With HSE06, we obtain for N on O's site in amorphous Ga-Zn oxide (Ga:Zn = 1:5) (at an O site originally bonded to Zn at 1.85 Å, Zn at 1.94 Å, Zn at 2.02 Å, Zn at 2.44 Å) (remark: a learned potential made the glass; not checked against measurements, and a related check on crystals missed; the RPA puts such levels lower in energy; one site in one model; includes a lasting rearrangement of the glass) an Ec − ε(1-/1+) of 0.80 eV.
With RPBE//rev-vdW-DF2, we obtain for the reaction Co(EtCp)* → Co* + (EtCp)* on Co/Si-terminated CoSi2(110) (remark: this method puts whole depositions too far uphill) a reaction energy for separately adsorbed reactants and products of -0.07 eV.
Calculations on Y on Ge's site next to a vacancy of O in alpha-quartz GeO2 in P3121 (charge 0, spin 1/2, about C1 symmetry, nucleus: O with 2 Ge at 1.74 to 1.76 Å, 3.36 Å from the atom with the most spin) with HSE06 (remark: this charge is never the stable one) yield an isotropic part of the ¹⁷O hyperfine tensor of -7.89 MHz, an anisotropic part b of the ¹⁷O hyperfine interaction (A∥ = a_iso + 2b) of -2.34 MHz, a ¹⁷O quadrupolar coupling constant CQ of -7.51 MHz, a quadrupolar asymmetry parameter ηQ of 0.52, a N↑ − N↓ in the atom's Voronoi cell of 0.021 electrons and a spin-up minus spin-down s occupation in the atom's PAW sphere of 0.001 electrons.
With HSE06-D3//r²SCAN+rVV10, we obtain for HBr on hydroxylated α-Al₂O₃ (0001) with 5.1 on-top OH and 5.1 bridging OH groups per nm² (molecularly adsorbed at 0.73 per nm²) (remark: not checked against measurements; at best metastable, as a reacted form is lower in r2SCAN+rVV10) an E_slab+ads − E_slab − E_ads,free of -0.31 eV.
With DD-r²SCAN, we obtain for Mg on Hf's site next to a vacancy of O in monoclinic HfO2 in P21/c (on the O site with 3 Hf neighbours at a mean 2.08 Å, net spin 0 μB at charge +2 and 1 μB at charge +1) (remark: one charge is never the lowest (negative U)) an ε(1+/2+) − Ev of 1.41 eV and an Ec − ε(1+/2+) of 5.17 eV.
With r²SCAN+rVV10, we obtain for the reaction O-GaEt2* + H2O → O-GaEt(OH)* + C2H6 (co-reactant's ligand exchange; following O-H* + GaEt3 → O-GaEt2* + C2H6; the grafted Ga is bonded to one O and one OH of the surface) on hydroxylated bixbyite In₂O₃(111), OH_br density = 3.4 nm⁻² (br = bridging) (1.78 nm² slab cell) a zero-point energy correction to the activation energy from the adsorbed state of -0.15 eV, a zero-point energy correction to the transition-state energy relative to the separated reactants of -0.02 eV, a zero-point energy correction to the adsorption energy before reaction of 0.13 eV and a zero-point energy correction to the reaction energy from the separated reactants to the separated products of 0.07 eV.
With rev-vdW-DF2, we obtain for SiH3CH3 adsorbed on Si-terminated MnP-type RhSi(011) (axes b < a < c) precovered with 4.4 CH2CHCH2 per nm² (simulation cell of 1.58 nm² in the surface plane) (remark: this method missed its lab check on clean surfaces; it binds differently on the clean surface) an adsorption energy relative to that on the clean surface (positive = destabilized) of 0.19 eV.
With ωB97M-V/SMD//B3LYP-D4, we obtain for the wet-etch step in which aqueous NH₂O⁻ breaks the Ge-Si bond of the SiGe cluster model GeH₂(OH)-SiH₃ (plus 3 explicit H2O, etchant conc. 1 M, proceeding associatively) (remark: this method missed its lab check) a G(reactant complex) − G(separated reactants) at 25 °C of 10.2 kJ mol⁻¹, a free energy of TS1 (Ge–O formation with H transfer) relative to the isolated reactants at 25 °C of 21.7 kJ mol⁻¹, a ΔG for forming the first intermediate, an adduct, from the separate reactants at 25 °C of 5.4 kJ mol⁻¹, a Gibbs energy of the Ge–Si cleavage transition state (TS2) at 25 °C measured from the reactants at infinite separation of 80.1 kJ mol⁻¹, a relative Gibbs energy ΔG of INT2 (bond cleaved, incoming group bound to the central atom, 25 °C, separated reactants as zero) of 68.9 kJ mol⁻¹ and a relative Gibbs energy of the third transition state (hydrogen transfer, 25 °C, separated reactants = 0) of 81.1 kJ mol⁻¹.
With HISS, we obtain for Au on Si's site in zinc-blende SiGe in F-43m (an ordered alloy, net spin 1 μB at charge 0 and 0 μB at charge -1) (remark: the spin is unsure; a lower electronic state was found; such values missed their lab check) a vertical emission energy for recombination of a conduction band electron with the defect in charge state 0 of 0.62 eV, a vertical photoionization energy for electron emission from charge state -1 of 0.89 eV, a classical (Franck-Condon) emission energy for radiative hole capture at charge -1 of 0.46 eV and a Franck-Condon photoionization energy for hole release from charge 0 of 0.73 eV.
With HSE06 on r²SCAN+rVV10 geometries, we obtain for a bilayer of GaSe-type Ga2SSe (Se-Ga-Ga-S from the bottom) on GaS in AbbA CbbC stacking (site letters run upward, cations lowercase and anions uppercase, layers constrained to equal in-plane lattice constants) (remark: not checked against measurements) a highest valence-band energy minus the top-side vacuum energy, at 0.17 of the way from the Γ point to the K point of -6.512 eV, a contribution of layer 1 from the bottom to the valence band maximum of 37 %, a contribution of layer 2 from the bottom to the valence band maximum of 63 %, an E_CBM(M) − E_vac (top side) of -3.838 eV, a share of the CBM partial charge density in layer 1 from the bottom of 92 % and a share of the CBM partial charge density in layer 2 from the bottom of 8 %.
Calculations on Se on the C site in 4H-SiC (4H polytype, charge 0, on the C site with 4 Si at 1.88 to 1.90 Å, atom: Si with 3 C at 1.86 Å, 1 Se at 2.47 Å and 3 Si at 2.50 to 2.51 Å, 2.5 Å from the defect) with PBEsol ΔSCF on r²SCAN geometries (remark: such values missed their lab check; the frozen core may make Si's shifts 10 to 20% too large) yield a Si 2p core-level shift relative to the same site in the perfect crystal of -0.91 eV and a Si 2p XPS chemical shift vs. the mean of all silicon sites in the defect-free crystal of -0.93 eV.
Calculations on an O atom (bonded to 2 In and 2 Zn; 3.70 Å from the defect) at an O vacancy holding one H (charge -1; as H on metal; the missing O was bonded to 1 In, 1 Ga and 2 Zn; nearest metals Zn at 1.5 Å, Ga at 1.7 Å, Zn at 2.0 Å, In at 2.6 Å and Ga at 3.5 Å) in amorphous In-Ga-Zn-O (In:Ga:Zn = 1:3:6) with r²SCAN (remark: not checked against measurements; a learned potential made the glass; metals trap two of the electrons, and in HSE06 such forms are almost never as stable as charge +1; without the cell's charged background, about 0.2 eV higher per unit of positive charge; with the core hole its sign may differ) yield an initial-state O 1s core-level shift (CLS) from the mean O binding energy in the defect-free film of 0.07 eV and an initial-state O 1s core-level shift (CLS) from the same atom's binding energy in the pristine structure of 0.13 eV.
With transition-state theory with Eckart tunneling on r²SCAN-D4//ωB97X-D3(BJ), we obtain for the gas-phase formation of MoHCl₃ and GeH₃Cl from MoCl₄ and GeH₄ via ligand exchange (remark: not checked against measurements) a log₁₀ of the rate coefficient in cm³ molecule⁻¹ s⁻¹ at 100 °C in the high-pressure limit of -27.8, a log₁₀ of the rate coefficient in cm³ molecule⁻¹ s⁻¹ at 200 °C in the high-pressure limit of -24.7, a log₁₀ of the rate coefficient in cm³ molecule⁻¹ s⁻¹ at 300 °C in the high-pressure limit of -22.5 and a log₁₀ of the rate coefficient in cm³ molecule⁻¹ s⁻¹ at 400 °C in the high-pressure limit of -21.0.
Calculations on an In atom (with a share of the trapped electrons; neighbours O at 2.07, 2.15, 2.26, 2.33 and 2.37 Å; nearest metal In at 2.89 Å; 4.11 Å from the defect) at interstitial H (charge -1; as a hydroxyl; nearest metals In at 2.5 Å, In at 2.5 Å, In at 2.6 Å, In at 2.9 Å and In at 2.9 Å) in amorphous ternary oxide containing indium and zinc in a mole ratio of 5 to 1 with r²SCAN (remark: such values missed their lab check, which had only other elements; a learned potential made the glass; the structure isn't a minimum in HSE06; it may ionize in a larger cell; metals trap two of the electrons, and in HSE06 such forms are almost never as stable as charge +1; includes a lasting rearrangement of the glass) yield a ¹¹⁵In C_Q of 215 MHz and a ηQ of 0.88.
With r²SCAN ΔSCF, we obtain for the metal atom (of those within 4 Å) whose 1s level changes most at interstitial H (charge +1) in amorphous In-Ga-Zn-O (In:Ga:Zn = 1:4:1) (remark: not checked against measurements; a learned potential made the glass; without the cell's charged background, about 0.2 eV higher per unit of positive charge; some sites include a lasting rearrangement of the glass) an average Ga 2p chemical shift at 24 gallium sites from the mean gallium binding energy in the defect-free film of 0.27 eV, a lowest Ga 2p chemical shift from the mean gallium binding energy in the defect-free film (24 sites where the atom is gallium) of -0.27 eV, a Ga 2p binding energy minus its mean over Ga atoms in the defect-free film, highest of 24 sites where the atom in question is Ga of 0.63 eV, a mean Ga 2p core-level binding-energy shift over the 15 sites bonded to 4 O (relative to the Ga mean in the defect-free film) of 0.32 eV, a mean Ga 2p core-level binding-energy shift over the 9 sites bonded to 5 O (relative to the Ga mean in the defect-free film) of 0.18 eV and an average Zn 2p chemical shift at 5 zinc sites from the mean zinc binding energy in the defect-free film of 0.38 eV.
Calculations on an O atom (neighbours Zn at 1.97 Å (which has 4 O), Zn at 2.03 Å (4 O), In at 2.11 Å (5 O), In at 2.31 Å (6 O); 2.23 Å from the defect) at an O vacancy (charge +2; the missing O was bonded to 2 In and 2 Zn; nearest metals Zn at 1.7 Å, In at 2.2 Å, In at 2.3 Å, Zn at 2.9 Å and Zn at 3.2 Å) in amorphous ternary oxide containing indium and zinc in a mole ratio of 1 to 2 (spectrum broadened by 1 eV, photon energies calibrated using the experimental ZnO peak) with LAK with a full core hole on r²SCAN geometries (remark: not checked against measurements; a learned potential made the glass) yield a σ_peak (O K-edge absorption, 1st of 4 peaks) of 1.21 Mb, an O K-edge absorption cross section at the 2nd of 4 peaks of 0.58 Mb, an O K-edge absorption cross section at the 3rd of 4 peaks of 0.43 Mb and a cross section at the 4th of 4 maxima in the O K-edge XANES of 0.38 Mb.
Calculations on CH₃OH(a) → CH₃O(a) + H(a) on the Mo(321) surface with a preadsorbed bromine density of 6.3 atoms/nm² (simulation cell of 1.11 nm² in the surface plane) with harmonic transition-state theory on rev-vdW-DF2 (remark: this method missed its lab check on clean surfaces' barriers; any barrier to entering the layer is left out) yield a common logarithm of the reaction probability per surface collision from the gas phase at 300 °C, layer blocking not included of -0.1.
With optB88-vdW//rev-vdW-DF2, we obtain for the reaction RuCp2* → Ru(cyclo[CCHCHCHCH])(Cp)* + H* on Ru(10-15) precovered with 8.9 CO per nm² (simulation cell of 1.69 nm² in the surface plane) (remark: the same calculation in rev-vdW-DF2 missed its lab check on clean surfaces' barriers; an adsorbate's ring lies on the surface, and has nearly left its metal) a reaction barrier measured from the adsorbed reactant of 1.10 eV.
With B3LYP-D4/C-PCM, we obtain for hydrolysis of the In–As bond in the InAs cluster model In(OH)₂(H₂O)-AsH₂ by H2O in aqueous solution (no further explicit waters, etchant at 1 mol/L, hydrolysis) (remark: this method missed its lab check; the metal has fewer neighbors than in many solids, so may react far more easily than its film; the metal may hold too few waters; ωB97M-V's barriers on metals are below measured ones) a free-energy increase ΔG at 25 °C between the two states identified by ωB97M-V as setting the barrier of 108.1 kJ mol⁻¹.
With ωB97M-V/SMD//B3LYP-D4, we obtain for aqueous-phase oxidation of the Ge-Ge bond of GeH(GeH₃)₂-GeH₃ (Ge cluster model) by H₂O₂ + NH₃ (3 extra explicit H2O, preassociated etchant at 1 mol/L, concerted oxidation) (remark: this method missed its lab check; ωB97M-V's barriers for Ge and SiGe are far above those from measured etch rates) an in vacuo electronic energy contribution to the free energy of activation at 25 °C of 79.1 kJ mol⁻¹, a continuum solvation term of the activation Gibbs energy ΔG‡ at 25 °C of 6.9 kJ mol⁻¹, a zero-point vibrational energy (ZPVE) contribution to the Gibbs energy of activation at 25 °C of 3.6 kJ mol⁻¹, a thermal enthalpy component of the free energy barrier at 25 °C of 1.0 kJ mol⁻¹ and an entropic contribution (−TΔS‡) to the Gibbs free energy of activation at 25 °C of 54.8 kJ mol⁻¹.
Calculations on O₂ on MeCp-covered Rh(111) (MeCp coverage 1.9 nm⁻²) (simulation cell of 1.57 nm² in the surface plane) with r²SCAN+rVV10//rev-vdW-DF2 (remark: the same calculation in rev-vdW-DF2 missed its lab check on clean surfaces; the slab's lower magnetic state isn't used) yield a chemisorption or physisorption energy (negative if bound) of -1.91 eV.
Calculations on BaZrO₃ (perovskite, 8 f.u. cell, 6 Sn in place of Zr) (single SQS realization, relaxed to zero stress then held at constant strain, P4/mmm symmetry, a ≤ b ≤ c in the pseudocubic frame, monodomain state at 0 K) with r²SCAN+rVV10 with PBEsol's Born charges and ε∞ (remark: not checked against measurements) yield a c-axis relative permittivity between −1 and +1 MV/cm of 22.3, an induced polarization ΔPc (E ∥ c, 1 MV/cm) of 1.88 μC cm⁻² and a c-axis energy storage density (ESD) at 1 MV/cm of 0.94 J/cm³.
Calculations on Ta on Al's site in GaAlSb2 in P-4m2 (an ordered alloy) with HSE06 yield a most positive stable charge of 1 e and a lowest stable charge state q of 0.00 e.
Calculations on CH3CHCHC adsorbed on Mo/Si-terminated tetragonal MoSi2(110) with r²SCAN+rVV10//rev-vdW-DF2 (remark: the same calculation in rev-vdW-DF2 missed its lab check) yield a formation energy w.r.t. CH₄(g) + H₂(g) of 3.25 eV.
Calculations on N on the O site complexed with N on the O site in HfSiO₄ in I4₁/amd (charge -1, spin 1/2, about C1 symmetry, nucleus: N with 1 Si at 1.65 Å and 2 Hf at 2.03 to 2.19 Å, part of the defect, 2.74 Å from the atom with the most spin) with r²SCAN on HSE06 geometries (remark: this charge is never the stable one) yield a quadrupolar coupling constant CQ for nitrogen-14 of 1.39 MHz and a N↑ − N↓ in the atom's Voronoi cell of 0.176 electrons.
Calculations on Si₂Cl₆(ad) → 2 SiCl₃(ad) on Si-terminated NiSi₂(111), precovered with 7.8 Cl per nm² (simulation cell of 1.15 nm² in the surface plane) with harmonic transition-state theory on r²SCAN+rVV10//rev-vdW-DF2 (remark: the same calculation in rev-vdW-DF2 missed its lab check on clean surfaces' barriers; only an estimate, as no saddle converged; may be too fast, as any rise to the separated fragments isn't counted) yield a log10 of the forward rate constant in s⁻¹ at 200 °C of -17.9, a log10 of the forward rate constant in s⁻¹ at 300 °C of -12.3, a log10 of the forward rate constant in s⁻¹ at 400 °C of -8.3 and a common logarithm of the reaction probability per surface collision from the gas phase at 300 °C, layer blocking not included of -26.5.
With r²SCAN, we obtain for vanadium on the Al site in PtAl₂ in Fm3̄m (remark: not checked against measurements) a dissolution energy of V with elemental bulk V and Al as reference states of 1.33 eV.
Calculations on one impact of a neutral 50 eV Ar atom on α-quartz SiO2(0001) with 9.7 geminal silanols per nm², after 9.7 exchanges per nm² of OH for F (incident along the normal, aimed at a point 0.1 Å from the highest Si atom, on a line that passes 0.91 Å from F 1.3 Å above the top and 0.10 Å from Si at the top, slab at 0 K, depths below the host's highest atom, negative above it) with r²SCAN molecular dynamics (remark: one trajectory, not a mean) yield a kinetic energy of the target slab 0.8 fs into the simulation of 0.00 eV, a kinetic energy of the target slab 5 fs into the simulation of 0.00 eV, a kinetic energy of the target slab 9.2 fs into the simulation of 0.03 eV, a kinetic energy of the target slab 13.4 fs into the simulation of 1.22 eV, a kinetic energy of the target slab 19 fs into the simulation of 13.84 eV and a kinetic energy of the target slab 24.9 fs into the simulation of 22.71 eV.
Calculations on an O atom (neighbours In at 2.03 Å (which has 5 O), In at 2.04 Å (5 O), In at 2.36 Å (6 O); 3.99 Å from the defect) at an O vacancy (charge 0; the missing O was bonded to 1 In, 1 Ga and 2 Zn; nearest metals In at 1.6 Å, Zn at 1.8 Å, Ga at 2.3 Å, Zn at 2.8 Å and Ga at 3.4 Å) in amorphous InGaZnO4 (cooled at 270 K/ps) (1 eV broadening, energy scale calibrated to ZnO's measured peak) with r²SCAN with a full core hole (remark: such values missed their lab check; a learned potential made the glass) yield an O K-edge XANES onset energy at σ = 0.25 Mb of 530.89 eV, an O K-edge XAS centroid (528–548 eV) of 538.39 eV, an oxygen K-edge absorption peak energy (1st of 3 peaks) of 532.5 eV, an absorption peak position E_peak at the O K edge (peak 2 of 3) of 537.6 eV and a photon energy at the 3rd of 3 O K-edge absorption maxima of 544.0 eV.
Calculations on the reaction Mg(dmae)* + Hdmae(g) → Mg(dmae)2* + H* (on O) (dmae = 2-dimethylaminoethoxide) at a top Mg atom (originally bonded to 5 O) on bare (100) facet of MgO (lateral cell area of 1.41 nm²) with rev-vdW-DF2//r²SCAN+rVV10 (remark: not checked against measurements; a state may be metastable; crowded by its periodic images) yield a ligand-uptake reaction energy of -0.88 eV.
Calculations on the gas-phase reaction ZnCl(OAc) → ZnCl + OAc with CCSD(T)//PBE0-D3(BJ) (remark: not checked against measurements; the program warned about an electronic state) yield a bond dissociation energy at 298 K (as an enthalpy) of 449.7 kJ mol⁻¹.
Calculations on a Zn atom (bonded to 4 O at 1.95 to 2.09 Å) in amorphous ternary oxide containing indium and zinc in a mole ratio of 1 to 3 (no defects, quench #6) with r²SCAN (remark: such values missed their lab check; a learned potential made the glass) yield a nuclear quadrupole coupling constant C_Q of ⁶⁷Zn of 48.3 MHz and a ηQ of 0.24.